Computed values

compound	case	method	remark	segregation energy from a substitutional site in bulk Ir (negative if bound) (most stable site) [eV]
P segregated at the Σ9 (114)[11̄0] symmetric tilt grain boundary in fcc Ir	areal solute density 1/1.25 nm⁻²	PBEsol	the same calculation in r2SCAN missed its lab check	-2.12